Computed values

crystal  symmetry  case  method  remark  result
CrMo2Pd6Zn3  Cmmm  -  PBEsol  not the ground state  min. optical phonon freq. at Γ (imag. as negative) 96.03 cm⁻¹
Sc2HfP2  Immm  -  OFR2  -  formation energy -1.12 eV/atom
Co3Al  Fm-3m  -  MACE-MPA-0 (machine-learned potential)  without LO-TO splitting  ω_max(Γ) 313 cm⁻¹
Pb3S2I2  C2/m  -  HSE06  -  theoretical E_g 2.10 eV
orthorhombic TiPtGeSi  Pmn21, No. 31  -  HSE06  -  formation energy -0.63 eV/atom
tetragonal La2Sr3O5Te  P4/mmm, No. 123  -  GW (G0W0@HSE06)  -  theoretical E_g 2.32 eV
cubic Rh2Mg  Fd-3m, No. 227  -  HSEsol  -  theoretical E_g 0.00 eV
Rh2AgIn3  P4/mmm  -  SevenNet-l3i5 (machine-learned potential)  -  arithmetic mean of the Voigt and Reuss shear moduli 8.41 GPa; Hill-averaged Young's modulus 24.58 GPa; single-crystal elastic constant C11 115.2 GPa; single-crystal elastic constant C12 106.6 GPa; single-crystal elastic constant C13 93.92 GPa; single-crystal elastic constant C33 120.6 GPa
orthorhombic GaInNa2H4  Amm2, No. 38  -  LAK  -  theoretical E_g 1.21 eV
cubic IrHfLiSi  F-43m, No. 216  -  PBEsol on HSE06 bands + SOC  -  isotropically averaged electron mobility μ_e at 300 K 136.5 cm²/(V s); hole mobility μ_h at 300 K (averaged over directions) 56.37 cm²/(V s)
orthorhombic ZrLaNO2  I212121, No. 24  -  r2SCAN  doubtful: two programs disagree under PBEsol  formation energy -3.06 eV/atom
Ag2Ga2S3Te  C2  +3% biaxial strain in the (001) plane  PBEsol  without LO-TO splitting  ω_max(Γ) 315 cm⁻¹